Computed values

[r2SCAN meta-GGA] FePdSb [P4/nmm], spins up-up-down-down: N(E) within ~0.4 eV of EF = 0.598 states/eV per atom, highest spin magnetic moment among all atomic sites = 3.022 μ_B